G₀W₀@r2SCAN + r2SCAN relaxation energies predicts that B on O's site in monoclinic HfO2 (P21/c) (on the 4e site with 3 Hf + 1 O neighbours at a mean 2.19 Å) (remark: an unsure finite-size correction; the host's gap may be too narrow; not converged with the cell's size; not checked against measurements) has a (5+/3+) charge transition level above the VBM of 3.15 eV.